1. ordered Ba0.5Sr0.5O2 (Amm2): DFT (r2SCAN) (remark: doubtful: the cell and its end members may not have kept one structure) energy of mixing from SrO2 and BaO2 in the Cmcm structure 31.92 meV/atom
2. Ba3SrO8 (Imm2): DFT (r2SCAN) (remark: doubtful: the cell and its end members may not have kept one structure) energy of mixing from SrO2 and BaO2 in the Cmcm structure 14.38 meV/atom